With HSE12s, we obtain for the (0 1 0) face of monoclinic VMoAs4 (space group Cm) (8.2 Å thick layer) a workfunction of 4.72 eV.

Calculations on the (10-10) face of hexagonal MgSn5 (space group P-62m) (19.7 Å thick layer) with LDA yield a workfunction of 4.28 eV.

Calculations on the (1 1 0) face of orthorhombic Nb2Sn3 (space group Cmce) (11.2 Å thick layer) with WC yield a workfunction of 4.28 eV.

With r2SCAN, we obtain for the (1 0 0) face of orthorhombic Fe2Co5Si (space group Pbam) (9.6 Å thick layer) a workfunction of 4.22 eV.

With r2SCAN, we obtain for a (110) film of LaCu2SnSb (about 9 Å thick ({100} on the underlying tetragonal axes), with Au for the outermost Cu) a workfunction of 3.99 eV.

Calculations on the (1 1 0) face of monoclinic Ta5Cu (space group C2/m) (6.4 Å thick layer) with HSE06 yield a workfunction of 4.05 eV.

Calculations on a slab cut parallel to the (001) plane of Ca3InGa (approximately 8 Å in thickness, {110}-oriented with respect to the parent tetragonal axes) with PBEsol yield a workfunction of 3.23 eV.

With HSE06, we obtain for the (10-10) face of hexagonal Ta2CoAl3 (space group P63/mmc) (4.4 Å thick layer) a workfunction of 4.24 eV.

Calculations on a (101) film of PdAuAl4 (about 14 Å thick ({111} on the underlying cubic axes), with Sn for the outermost Al) with HSE06 yield a workfunction of 4.27 eV.

With r2SCAN, we obtain for the (100) surface of Hf2In5 (space group P4/mbm) (10.2 Å film) a workfunction of 3.83 eV.

With PBEsol, we obtain for the (1 1 0) face of tetragonal Mn4Fe2PtNi3 (space group P4mm) (8.1 Å thick layer) (remark: doubtful: the cells may be in different spin or electronic states, so their differences needn't come from the stated change) a workfunction of 4.86 eV.

With HSE06, we obtain for the (1 0 1) face of tetragonal Si4C (space group I41/amd) (10.4 Å thick layer) a workfunction of 5.21 eV.